Calculated properties

Formula	Symmetry	Case	Functional	Result
hexagonal WN(10-10) deposited on β-Li3Sb(100)	-	-	r2SCAN+rVV10	minimum atom–atom distance between film and substrate 2.00 Å; interface dipole potential 2.39 eV
Ni11Ta12B10 (20-23) surface	P-6m2	nonmagnetic calculation	DFT (r2SCAN)	surface energy per unit area 2.48 J m-2